Simulation summary

Formula & Symmetry & Case & Method & Remark & Result \\
\hline
NaHg2GaS4 & I-42m & +2.25% biaxial strain in the (001) plane, other dimensions held & SOGGA & - & average electron effective mass 0.11 m0 \\
tetragonal W$_{5}$Si$_{3}$ & - & under an applied pressure of 12 GPa & PET-OMat-S (machine-learned potential) & - & V/N 14.0 Å³ per atom \\
YGa & Cmcm & - & BEEF-vdW & - & mean density of states in a window of roughly ±0.2 eV centred on E$_{F}$ 0.874 states/eV per atom; Fermi velocity averaged over the Fermi surface 2.995 10⁵ m/s \\
Br₂Ca₂FH & P-4m2, no. 115 & - & PBEsol & doubtful: it relaxed to a cell whose proportions differ from the given one's by over 8% & average electron effective mass 0.58 m0 \\
Pu$_{2}$SOCl$_{2}$ & P$\bar{4}$m2 & - & PBEsol & - & formation energy from the elements -1.97 eV atom⁻¹ \\
La$_{2}$Pd$_{3}$CuIn$_{4}$ & P$\bar{4}$m2 & - & r²SCAN & - & V/N 22.7 Å³ per atom \\
GaAl$_{3}$BP$_{5}$ & R3m & - & r²SCAN & - & ρ 2.802 g cm⁻³; average nearest-neighbor distance 2.246 Å; cell parameter a 3.746 Å; c 46.28 Å; avg. 1NN shell distance (P site) 2.298 Å \\
Sr$_{4}$AuZn$_{3}$ & Pmm2 & - & PET-MAD-S 1.6 (machine-learned potential) & - & V/N 30.6 Å³ per atom \\
CsCrTe2 & R3m & at 1.5 GPa & MGGAC & - & magnetic moment per atom 0.75 μB/atom \\
TaZn7 & Fm-3m & - & PET-OMAD-S (machine-learned potential) & - & incompressibility 111 GPa \\
N & R$\bar{3}$c & - & HSE06+D3 & doubtful: two programs disagree under rev-vdW-DF2 & V/N 21.0 Å³ per atom \\
BiSF & P6$_{3}$mc & - & HSE06+D3(BJ) & - & V/N 20.7 Å³ per atom \\